Formula & Case & Functional & Average Born effective charge of Ga perpendicular to the c axis [e] & Mean Z*$_{zz}$ of Ga (z ∥ c) [e] & Average Born effective charge of Dy perpendicular to the c axis [e] & Mean Z*$_{zz}$ of Dy (z ∥ c) [e] & Average Born effective charge of N perpendicular to the c axis [e] & Mean Z*$_{zz}$ of N (z ∥ c) [e] \\
\hline
wurtzite GaN with Dy on 4.17% of the cation sites & stress-free, one quasi-random Ga46Dy2N48 cell & r2SCAN+rVV10 & 2.65 & 2.77 & 3.08 & 3.35 & -2.66 & -2.80 \\